Relaxed structures from a DFT study of Cu substituting for Si at the (101) twin boundary in MnP-type NiSi

They can include metastable forms and reference structures, such as a clean host or a free molecule. Learned potentials proposed many of the starting structures, and made any amorphous part.

A bicrystal and its third vector (CuNi112Si111), relaxed in r2SCAN:
224
Lattice="6.6893 7.5588 -0.0002 -6.6893 7.5588 -0.0004 0.0004 -0.001 26.6374" pbc="T T T"
Si -4.182 5.138 0.21
Si 2.508 5.141 0.21
Si -0.838 4.465 0.304
Ni -2.243 6.388 0.344
Ni 0.567 6.388 0.343
Ni 4.449 6.388 0.344
Si -0.837 12.023 0.304
Ni 0.568 13.946 0.344
Ni -2.64 4.143 1.7
Ni 0.965 4.143 1.698
Ni -2.638 11.702 1.699
Ni 0.964 11.7 1.699
Si 0.842 1.825 1.826
Ni -4.182 7.778 1.776
Ni 2.507 7.778 1.773
Si -2.515 9.383 1.824
Si 0.841 9.383 1.823
Si 4.173 9.383 1.825
Ni -0.837 7.821 1.905
Ni 5.853 7.822 1.907
Si -2.507 6.309 2.585
Si 0.832 6.308 2.583
Si 4.184 6.31 2.585
Si 0.832 13.866 2.585
Si -0.837 4.373 3.193
Si -0.836 11.932 3.195
Si 2.507 4.408 3.315
Si 2.506 11.967 3.317
Si -4.182 8.865 3.832
Si 2.508 8.864 3.83
Si -0.836 1.306 3.887
Si -0.837 8.864 3.884
Ni -2.504 2.871 4.021
Ni 0.83 2.87 4.024
Ni -2.504 10.43 4.021
Ni 0.83 10.43 4.024
Ni -4.184 6.613 4.135
Ni -0.835 6.576 4.136
Ni 2.506 6.613 4.131
Ni -0.835 14.136 4.139
Ni -2.513 8.214 5.448
Ni 0.841 8.227 5.447
Ni 4.175 8.214 5.448
Ni -0.837 4.368 5.497
Ni 2.509 4.367 5.539
Ni -5.849 8.221 5.459
Ni -0.836 11.931 5.501
Ni 2.506 11.93 5.542
Si -2.505 5.95 5.683
Si 0.835 5.96 5.687
Si 4.178 5.95 5.683
Si 0.834 13.521 5.697
Si -2.514 2.855 6.288
Si 0.833 2.871 6.298
Si -2.499 10.414 6.288
Si 0.833 10.427 6.297
Si -4.182 8.499 7.028
Si -0.832 8.489 7.032
Si 2.504 8.495 7.037
Si 5.854 8.493 7.025
Si -0.821 5.408 7.641
Si -0.835 12.955 7.641
Si -4.182 5.401 7.655
Si 2.493 5.414 7.656
Ni -5.853 6.982 7.829
Ni -2.514 6.984 7.778
Ni 0.836 6.986 7.759
Ni 4.185 6.984 7.778
Ni -0.854 3.137 7.851
Ni 2.525 3.139 7.855
Ni -0.84 10.702 7.855
Ni 2.512 10.704 7.859
Ni 0.833 4.734 9.143
Ni -2.487 4.755 9.197
Ni 4.164 4.754 9.197
Ni 0.834 12.309 9.187
Ni -0.82 0.925 9.301
Ni -4.197 8.484 9.3
Ni -0.92 8.521 9.288
Ni 2.594 8.522 9.289
Si 0.835 2.496 9.425
Si 0.836 9.954 9.437
Si -2.538 10.078 9.502
Si 4.211 10.078 9.502
Si -2.488 6.95 10.013
Si 4.161 6.948 10.013
Si -5.853 6.966 10.145
Cu 0.837 7.047 10.229
Si -4.182 5.029 10.734
Si -0.763 5.17 10.724
Si 2.435 5.168 10.723
Si -0.835 12.589 10.734
Ni 0.835 3.553 11.4
Ni 0.835 11.064 11.4
Si -0.831 1.973 11.499
Si -4.187 9.533 11.498
Si -0.865 9.52 11.474
Si 2.537 9.521 11.475
Ni -2.468 3.609 11.56
Ni -4.032 7.202 11.629
Ni 5.704 7.202 11.629
Ni -2.547 11.167 11.56
Ni -1.129 7.24 11.757
Ni 2.803 7.239 11.756
Si 0.837 6.967 12.904
Ni -0.541 4.981 12.982
Ni 2.214 4.98 12.982
Si -5.853 6.9 12.996
Ni -0.528 12.508 12.976
Ni 2.201 12.508 12.976
Si -2.542 6.102 13.135
Si 4.214 6.102 13.136
Si -2.516 9.961 13.514
Si 4.187 9.961 13.514
Si 0.837 3.118 13.609
Si 0.837 10.661 13.621
Ni -0.55 1.186 13.664
Ni -4.468 8.745 13.663
Ni -0.563 8.773 13.672
Ni 2.235 8.772 13.672
Ni -0.968 3.419 15.012
Ni 2.641 3.418 15.012
Ni -0.97 10.98 15.019
Ni 2.643 10.98 15.02
Si -4.181 5.737 15.144
Si -0.84 5.732 15.148
Si 2.513 5.734 15.148
Ni -2.508 7.335 15.085
Ni 4.183 7.335 15.085
Si -0.835 13.295 15.144
Ni -5.854 7.297 15.222
Ni 0.835 7.291 15.185
Si -0.834 1.254 15.899
Si -4.182 8.812 15.898
Si -0.831 8.809 15.901
Si 2.503 8.807 15.901
Si 0.836 3.191 16.505
Si 0.836 10.747 16.507
Si -2.504 3.157 16.632
Si -2.511 10.716 16.632
Si -2.505 6.259 17.147
Si 4.178 6.259 17.146
Si 0.836 6.265 17.184
Si 0.836 13.82 17.205
Ni -0.826 4.695 17.342
Ni 2.499 4.696 17.343
Ni -0.83 12.253 17.338
Ni 2.504 12.253 17.339
Ni -2.507 8.509 17.449
Ni 4.182 8.509 17.449
Ni 0.835 0.988 17.452
Ni 0.835 8.543 17.452
Ni 0.836 3.197 18.815
Ni -4.174 6.911 18.769
Ni -0.838 6.91 18.772
Ni 2.51 6.912 18.769
Ni 5.846 6.908 18.772
Ni 0.836 10.758 18.816
Ni -2.508 3.201 18.858
Ni -2.509 10.76 18.858
Si -0.835 1.61 19.007
Si -4.182 9.176 18.993
Si -0.835 9.17 19.007
Si 2.507 9.177 18.993
Si -0.831 4.704 19.613
Si 2.503 4.711 19.609
Si -0.833 12.262 19.611
Si 2.506 12.268 19.608
Si -5.856 6.639 20.34
Si -2.504 6.632 20.343
Si 0.833 6.638 20.342
Si 4.182 6.633 20.343
Si 0.835 2.172 20.947
Si 0.834 9.732 20.947
Si -2.509 9.725 20.961
Si 4.183 9.725 20.961
Ni -4.181 8.141 21.095
Ni -0.836 8.143 21.137
Ni 2.508 8.142 21.096
Ni 5.853 8.142 21.138
Ni -2.512 4.431 21.183
Ni 0.841 4.433 21.182
Ni -2.514 11.99 21.183
Ni 0.841 11.993 21.179
Ni -0.834 2.794 22.501
Ni 2.506 2.83 22.507
Ni -0.836 10.354 22.5
Ni 2.507 10.389 22.505
Ni -5.859 6.645 22.612
Ni -2.504 6.644 22.611
Ni 0.83 6.645 22.613
Ni 4.185 6.644 22.611
Si -4.181 5.081 22.808
Si -0.836 5.081 22.754
Si 2.507 5.081 22.809
Si -0.836 12.64 22.753
Si -4.182 8.183 23.321
Si 2.508 8.183 23.322
Si -0.837 8.147 23.446
Si 5.853 8.147 23.446
Si 0.832 2.524 24.057
Si -2.506 10.085 24.055
Si 0.832 10.082 24.054
Si 4.184 10.084 24.055
Ni -0.836 4.039 24.732
Ni -0.835 11.598 24.731
Si -2.515 5.6 24.816
Si 0.842 5.601 24.816
Si 4.175 5.6 24.815
Si 0.842 13.161 24.815
Ni 2.507 3.996 24.864
Ni -5.723 7.918 24.939
Ni -2.64 7.918 24.938
Ni 0.966 7.918 24.939
Ni 4.05 7.918 24.938
Ni 2.506 11.554 24.863
Ni -2.241 2.607 26.295
Ni 0.568 2.605 26.296
Si -0.837 8.241 26.333
Si 5.853 8.242 26.334
Ni -2.24 10.165 26.295
Ni 0.568 10.165 26.294
Si -4.18 8.917 26.431
Si 2.508 8.919 26.429

A bicrystal and its third vector (CuNi56Si55), relaxed in r2SCAN:
112
Lattice="6.6893 0 0.0002 0 7.5588 0.002 0.0009 0.0071 26.6349" pbc="T T T"
Si 2.509 5.144 0.216
Si 5.853 4.46 0.306
Ni 0.567 6.383 0.345
Ni 4.451 6.383 0.345
Ni 0.965 4.138 1.7
Ni 4.051 4.139 1.7
Ni 2.507 0.214 1.77
Si 0.843 1.821 1.827
Si 4.174 1.82 1.826
Ni 5.854 0.26 1.906
Si 0.833 6.304 2.586
Si 4.183 6.306 2.585
Si 5.853 4.371 3.196
Si 2.507 4.405 3.317
Si 2.508 1.301 3.83
Si 5.853 1.302 3.887
Ni 0.832 2.868 4.024
Ni 4.185 2.868 4.016
Ni 2.508 6.608 4.133
Ni 5.852 6.572 4.139
Ni 0.842 0.67 5.449
Ni 4.175 0.651 5.443
Ni 2.508 4.371 5.54
Ni 5.852 4.371 5.498
Si 4.181 5.948 5.693
Si 0.835 5.962 5.691
Si 4.182 2.85 6.283
Si 0.833 2.874 6.3
Si 2.507 0.941 7.039
Si 5.855 0.936 7.033
Si 2.49 5.414 7.669
Si 5.872 5.408 7.656
Ni 2.525 3.147 7.845
Ni 5.837 3.145 7.84
Ni 0.835 6.987 7.762
Ni 4.181 6.98 7.78
Ni 0.835 4.7 9.145
Ni 4.183 4.779 9.202
Ni 2.6 0.968 9.294
Ni 5.764 0.967 9.292
Si 0.837 2.401 9.432
Si 4.182 2.561 9.513
Si 4.182 6.954 10.034
Cu 0.838 7.039 10.23
Si 2.435 5.164 10.72
Si 5.928 5.165 10.72
Ni 0.836 3.534 11.393
Si 2.525 1.972 11.477
Si 5.838 1.972 11.475
Ni 4.182 3.649 11.563
Ni 2.797 7.242 11.76
Ni 5.567 7.243 11.761
Si 0.838 6.981 12.896
Ni 2.192 4.977 12.981
Ni 6.173 4.978 12.981
Si 4.182 6.049 13.151
Si 4.182 2.406 13.495
Si 0.839 3.127 13.612
Ni 2.227 1.226 13.674
Ni 6.139 1.227 13.674
Ni 2.647 3.429 15.017
Ni 5.72 3.429 15.017
Si 2.509 5.742 15.145
Si 5.857 5.741 15.146
Ni 4.184 7.339 15.082
Ni 0.837 7.299 15.186
Si 2.507 1.257 15.898
Si 5.86 1.259 15.898
Si 0.839 3.197 16.502
Si 4.184 3.164 16.631
Si 4.184 6.268 17.142
Si 0.839 6.275 17.185
Ni 2.503 4.704 17.339
Ni 5.865 4.703 17.339
Ni 4.185 0.959 17.449
Ni 0.838 0.995 17.45
Ni 0.838 3.207 18.814
Ni 2.515 6.922 18.767
Ni 5.852 6.918 18.771
Ni 4.184 3.211 18.858
Si 2.51 1.628 18.991
Si 5.857 1.62 19.005
Si 2.507 4.719 19.605
Si 5.861 4.713 19.609
Si 0.835 6.647 20.339
Si 4.186 6.642 20.341
Si 0.837 2.182 20.946
Si 4.185 2.174 20.96
Ni 2.511 0.591 21.094
Ni 5.856 0.592 21.137
Ni 0.844 4.443 21.18
Ni 4.178 4.44 21.181
Ni 2.509 2.838 22.504
Ni 5.857 2.802 22.499
Ni 0.834 6.652 22.61
Ni 4.187 6.65 22.609
Si 2.51 5.088 22.811
Si 5.856 5.089 22.752
Si 2.51 0.633 23.321
Si 5.855 0.596 23.446
Si 0.834 2.532 24.055
Si 4.186 2.534 24.055
Ni 5.856 4.049 24.73
Si 0.844 5.61 24.815
Si 4.177 5.609 24.815
Ni 0.971 0.368 24.938
Ni 4.05 0.367 24.937
Ni 2.509 4.003 24.868
Si 5.854 0.691 26.33
Ni 0.565 2.616 26.294
Ni 4.454 2.618 26.294
Si 2.511 1.383 26.426
